Simulation summary

Si-site vacancy close to the SiO2/Si0.25Ge0.75(001) interface with relaxed Si0.25Ge0.75, 1.0 Å into the Si0.25Ge0.75 from interface 1, at a site bonded to 1 Ge + 1 O + 2 Si by HISS (remark: one site in one model; a nearby site is lower; a lower state of another sort isn't counted; includes a wider rearrangement of the stack; its rebonding leaves an atom further out short of a bond; the same calculation in HSE06 missed its lab check) → thermodynamic charge-state transition energy (0/-1) from the valence band top of Si0.25Ge0.75 0.21 eV